Task: estimate the r2SCAN+rVV10 result for the reaction GeCl4(g) → GeCl3* + Cl* (dissociative adsorption) at the two atoms of the upper terrace's last dimer (bare Si and bare Si) on otherwise H-covered Si(001)-2×1 with rebonded SB steps (4.73 nm² cell).
Answer: zero-point correction to the activation barrier (from the adsorbed state) 0.00 eV, zero-point correction to the transition-state energy (relative to the separated reactants) 0.00 eV, zero-point correction to the adsorption energy before reaction 0.00 eV and zero-point correction to the reaction energy (from the separated reactants to the product) 0.03 eV

Task: estimate the transition-state theory on HSE06-D3(BJ)//r2SCAN+rVV10 result for the ligand transfer O* + COF2 → O-COF* + F*, which hands F to a top In atom (originally bonded to 5 O) on bare bixbyite In2O3(111) (1.78 nm² cell) (remark: not checked against measurements; a barrierless path may exist; a higher saddle may lie on the way; the saddle covers only a later part of the step).
Answer: log10 of the rate constant of crossing the barrier in s⁻¹ (from the adsorbed state, 150 °C) 11.7, log10 of the rate constant of crossing the barrier in s⁻¹ (from the adsorbed state, 250 °C) 11.9 and log10 of the rate constant of crossing the barrier in s⁻¹ (from the adsorbed state, 350 °C) 12.1

Q: What does LAK ΔSCF on r2SCAN geometries give for an O atom (bonded to 1 Mg at 2.06 Å and 3 Zr at 2.10 to 2.30 Å; bonded to the added Mg; 4.4 Å into the monoclinic ZrO2(010) from the electrode's outer plane) at Mg on Zr's site (3.2 Å into the monoclinic ZrO2(010) from the electrode's outer plane) in a stack of TiN(001)/monoclinic ZrO₂(010)/TiN(001) capacitor with excess oxygen (5.5 atoms/nm²) (remark: atoms' shifts narrowly missed their lab check; one small model of the interface; includes a wider rearrangement of the stack; the oxide's binding energies are probably too high)?
A: The core-level O 1s binding energy (from the Fermi level, calibrated to one measured line) is 530.64 eV.

Task: estimate the rev-vdW-DF2//r2SCAN+rVV10 result for the reaction Al(CH3COO)2* + F* → Al vacancy + AlF(CH3COO)2(g) at a top Al atom (originally bonded to 3 O and 3 F) on fluorinated α-Al₂O₃(0001) with 15.3×10¹⁴ F/cm² (1.37 nm^2 surface supercell) (remark: not checked against measurements).
Answer: desorption energy of the etch product 2.40 eV

Task: estimate the r2SCAN with HSE06 band edges result for a Ca-on-Hf substitution (Ca_Hf) in HfZrO₄ (hafnium zirconate) [P-1] (ordered alloy, under the most favorable growth conditions for the defect, Δμ_Ca = -5.74 eV and Δμ_Hf = -9.21 eV relative to the elemental phases) (remark: not checked against measurements).
Answer: formation energy with Fermi level at valence band top (charge 0) 3.44 eV, formation energy with Fermi level at valence band top (charge -2) 5.63 eV and formation energy with Fermi level in mid gap 0.25 eV

Q: What does r²SCAN give for an O atom (bonded to 2 In and 1 Zn; 1.74 Å from the defect) at interstitial H (charge +1; as a hydroxyl; nearest metals Zn at 2.3 Å, In at 2.6 Å, In at 2.7 Å, In at 2.8 Å and In at 3.0 Å) in amorphous In-Zn oxide (In:Zn = 2:1) (remark: such values missed their lab check; a learned potential made the glass)?
A: The quadrupole coupling C_Q of ¹⁷O is 4.45 MHz and the field-gradient asymmetry η is 0.19.

Q: What does rev-vdW-DF2 give for CH2CHCHCH2 adsorbed on Rh(211) precovered with 5.6 O per nm² (1.07 nm² cell) (remark: the layer rearranges into a higher form than its reference, and a lower one may exist; the search may have missed a lower arrangement of the layer)?
A: The net Bader charge on the adsorbate is 0.00 e, the work function change on adsorption is -0.72 eV and the highest harmonic wavenumber of the adsorbate is 3107 cm-1.

Task: estimate the r2SCAN on r2SCAN+rVV10 geometries result for a free-standing (010) film of 6 cation layers cut from polar orthorhombic (Pca21) HfO2 (polar axis c, 2×1 cell, bare, doped with 1 Ti for Hf per 53 Å² cell, dopants in the middle layers) (remark: not checked against measurements; its sign can depend on which middle layer the dopants took).
Answer: change on doping in the vacuum-level step (face with the higher vacuum level before doping minus face with the lower vacuum level before doping) 0.02 eV

Q: What does PBEsol ΔSCF on r2SCAN+rVV10 geometries give for an Al atom (bonded to 3 H and N, and to 3 Cu of the surface) of intact adsorbed AlH3(NEtMe2) on Cu(111) (clean surface) (adsorption density 1.14 nm⁻²) (remark: its lab check passed, but had no case like this; its calibration, in a metal, may not carry over; at best metastable, as a reacted form is lower)?
A: The core-level Al 2p3/2 binding energy (from the Fermi level, calibrated to one measured line) is 73.21 eV.

Task: estimate the RPBE-D3//r2SCAN+rVV10 result for GeH₄ on a fluorinated rutile SnO₂(110) slab with 4.7 terminal and 4.7 bridging F per square nanometre (molecular adsorption, coverage 0.78 nm⁻²) (remark: not checked against measurements; depends on the slab's thickness; at best metastable, as a reacted form is lower in r2SCAN+rVV10).
Answer: adsorption energy (negative if bound) -0.19 eV

Q: What does r2SCAN+rVV10 give for the Au(001)/PbTiO₃(001)/SrRuO₃(001) capacitor, listed top to bottom, with SrO-ended SrRuO₃ and tetragonal P4mm PbTiO₃, in short circuit (17 cation layers ending in TiO₂, cubic perovskite SrRuO₃ and fcc Au coherently strained to the film, ideal abrupt interfaces, single-domain, P ↓, layers numbered downward from the top) (remark: not checked against measurements; the top electrode is strained by up to 5.7%)?
A: The out-of-plane polar cation-anion offset in cation plane 13 is 0.23 Å, the out-of-plane polar cation-anion offset in cation plane 14 is 0.28 Å, the out-of-plane polar cation-anion offset in cation plane 15 is 0.22 Å, the out-of-plane polar cation-anion offset in cation plane 16 is 0.27 Å and the out-of-plane polar cation-anion offset in cation plane 17 is 0.17 Å.

Task: estimate the HSE06-D3(BJ)//r2SCAN+rVV10 result for the etch step (*NH)SiF2(CH3) + HCl(g) → *NH2 + SiClF2(CH3)(g) (HCl breaking the last Si-N back bond) on α-cristobalite SiO₂(101) surface with 4.9 single silanols/nm² (supercell cross-section 1.63 nm²).
Answer: calculated gap of the thin slab with its surface states (before the step) 6.91 eV, highest occupied level of the slab (before the step, relative to vacuum) -8.01 eV, lowest unoccupied level of the slab (before the step, relative to vacuum) -1.10 eV, calculated gap of the thin slab with its surface states (after the step, with any gaseous product gone) 6.20 eV, highest occupied level of the slab (after the step, with any gaseous product gone, relative to vacuum) -7.46 eV and lowest unoccupied level of the slab (after the step, with any gaseous product gone, relative to vacuum) -1.26 eV

Q: What does CCSD(T)//ωB97X-D3(BJ) give for the gas-phase dissociative electron attachment e⁻ + Si(tBu)F3 → SiF3 + tBu⁻ (remark: not checked against measurements)?
A: The thermochemical threshold energy at 0 K is 4.00 eV.

Q: What does r2SCAN+rVV10 give for a Si dangling bond (backed by three Si) near the interface of Al2O3 on Si(001) (0.5 Å into the Si from interface 2, the lower (001) face of Si against Al2O3, total charge 0, reaction: among the atoms of Si-Cl + H2O, a step that breaks Si-Cl, Al-O and O-H and forms Si-O, Al-Cl and O-H) (remark: one path at one site in one model; the products have a lower arrangement; not checked against measurements)?
A: The reaction energy (final less initial state) is -0.57 eV.

Q: What does r²SCAN give for a free-standing [2-1-10] NW (diameter 0.98 nm) of Pd₂Al₃ [P-3m1] (20-atom Al₁₂Pd₈ repeat unit)?
A: The share of the bulk's bonds lost in the ideal cut (bonds of up to 3.08 Å) is 27 % and the share of undercoordinated atoms in the ideal cut is 80 %.

Task: estimate the binary-encounter-Bethe (BEB) theory on G0W0 levels//ωB97X-D3(BJ) result for gaseous TaMeCl (name: chloro(methyl)tantalum) (remark: not checked against measurements; a ground state's spin is unsure).
Answer: electron-impact ionization rate coefficient (Maxwellian electrons, kT = 2 eV) 1e-15 m³/s, electron-impact ionization rate coefficient (Maxwellian electrons, kT = 3 eV) 5.8e-15 m³/s, electron-impact ionization rate coefficient (Maxwellian electrons, kT = 5 eV) 2.8e-14 m³/s and electron-impact ionization rate coefficient (Maxwellian electrons, kT = 10 eV) 1.2e-13 m³/s